formula  space group  system  theory  remark  EA [eV]
AuYSrSe3(010) surface  P21/m  4.1 Å film  r2SCAN+D3(BJ)  -  3.56
MgCaP2Se6  -  neutral Se vacancy defect in a sheet, 30-atom cell  GGA-PBEsol  doubtful  4.12
nickel dioxide (NiO2)  P63mc  2D sheet, 3 layers  r2SCAN+rVV10  -  7.09
HgBa2Sb2(100) surface  Cmc21  7.3 Å film  HSE  -  2.88